Calculated properties

* intermediate in the aqueous oxidation of the Si-Si bond of Si(SiH3)2(OH)-SiH3 (a cluster model of silicon) by HO2⁻, no further explicit waters, etchant at 1 mol/L, multistep oxidation; at this point: adduct: ωB97M-V/SMD//B3LYP-D4 Si-Si Wiberg bond order (bond to the leaving group) 0.85, intrinsic atomic orbital charge on the central Si 0.78 e, intrinsic atomic orbital charge on the leaving Si 0.29 e
* Pt4Lu3 in R-3, #148, r2SCAN structure: DFT-PBEsol product ρλ of resistivity and mean free path (constant mean free path, along a) 26.0 ×10⁻¹⁶ Ω m², product ρλ of resistivity and mean free path (constant mean free path, along c) 22.0 ×10⁻¹⁶ Ω m², product ρλ of resistivity and mean free path (constant mean free path, from the conductivity's mean over directions) 24.5 ×10⁻¹⁶ Ω m²